r2SCAN meta-GGA gives hexagonal Pr(OH)₃ (P6₃/m) a mean Bader atomic volume of praseodymium of 16.1 Å³, a mean Bader atomic volume of oxygen of 14.4 Å³ and a mean Bader atomic volume of hydrogen of 3.2 Å³. r2SCAN meta-GGA gives SrCuAu4Sn2 (R-3m) a number of electrons in occupied 3d states per Cu atom of 9.8, a copper 3d band centre (filled states only, Fermi level at zero) of -2.39 eV, a number of electrons in occupied 5d states per Au atom of 9.7, a gold 5d band centre (filled states only, Fermi level at zero) of -4.84 eV, a number of electrons in occupied 5s states per Sn atom of 1.7 and a tin 5s band centre (filled states only, Fermi level at zero) of -7.49 eV. r2SCAN meta-GGA gives orthorhombic Ti₁₁Co₄Pd₉ (Cmmm) a number of electrons in occupied 3d states per Ti atom of 2.8, a titanium 3d band centre (filled states only, Fermi level at zero) of -2.10 eV, a number of electrons in occupied 3d states per Co atom of 7.9, a cobalt 3d band centre (filled states only, Fermi level at zero) of -2.17 eV, a number of electrons in occupied 4d states per Pd atom of 9.2 and a palladium 4d band centre (filled states only, Fermi level at zero) of -3.77 eV. r2SCAN+rVV10 gives monoclinic KZnSnTe₃ (P2₁/m) a total DOS at the Fermi energy calculated with SOC of 0.32 per eV per atom. r2SCAN meta-GGA gives tetragonal SrCo₂AsP (I4mm) a Sr-site Vzz of -2.62 ×10²¹ V/m², a Sr-site field-gradient asymmetry parameter of 0.00, an absolute value of the nuclear quadrupole coupling constant of strontium of 19.3 MHz, a highest ν_NQR(Sr) of 3.22 MHz, a Co-site Vzz of -1.42 ×10²¹ V/m² and a Co-site field-gradient asymmetry parameter of 0.53. HSE06 hybrid DFT gives monoclinic Sn₂OBr₂ (C2/m) a calculated VBM–CBM gap of 2.09 eV. r2SCAN meta-GGA gives the 99Ru Mössbauer spectrum of Gd2RuB6 (Pbam) an isomer shift at Ru nuclei with respect to a metallic Ru absorber of -0.25 mm/s, an eQV_zz(Ru) of -0.22 mm/s, a Ru-site Vzz of -2.88 ×10²¹ V/m² and a Ru-site field-gradient asymmetry parameter of 0.37. r2SCAN meta-GGA gives tetragonal TaV₅W₄ (P4/mmm) a total DOS at the Fermi energy calculated with SOC of 1.02 per eV per atom and a cohesive energy with SOC of 6.16 eV/atom.